When a neutral As interstitial in La$_8$As$_3$PS$_4$ (R-3m, rhombohedral) (32-atom host supercell) is calculated with PBEsol (remark: doubtful: a label or description may not fit the structure that was computed), the electronic DOS in a window of about ±0.4 eV centered on the Fermi energy is 0.309 states/eV per atom.

We ran HSE06 on La replacing Nb in rock salt NbC (1 of 27 replaced) and found that its electronic DOS in a window of about ±0.4 eV centered on the Fermi energy is 0.285 states/eV per atom.

We ran r²SCAN+D3(BJ) on a 2D sheet of ZnSn$_3$O$_4$ (Amm2, orthorhombic) (2L) (remark: doubtful) and found that its EA is 2.9 eV.

When a (10-11)-oriented Co$_6$ScGe$_6$ surface (P6/mmm, hexagonal) (7.5 Å thick film) is calculated with LDA (remark: doubtful: it includes the strain energy of another functional's geometry), the γ$_{surf}$ is 2.0 J/m2.

We ran PBEsol on a (11-20)-oriented Sc$_3$O surface (P6$_3$22, hexagonal) (13.9 Å thick film) and found that its work function Φ is 3.0 eV.

When a (100)-oriented Ni$_2$Y$_3$Si$_2$ surface (Immm, orthorhombic) (4.0 Å thick film) is calculated with HSE06, the work function Φ is 3.5 eV.

When RuNiBaGe$_2$ (I-4m2, tetragonal) is calculated with HSEsol, the electronic DOS in a window of about ±0.4 eV centered on the Fermi energy is 0.244 states/eV per atom.

When P replacing Si in La$_4$SiAs$_2$Se (P2/m, monoclinic) (x_P = 25%) is calculated with r²SCAN (remark: doubtful: the average over energy may be far from the value at the Fermi level itself, and can even change the other way), the electronic DOS in a window of about ±0.4 eV centered on the Fermi energy is 0.215 states/eV per atom.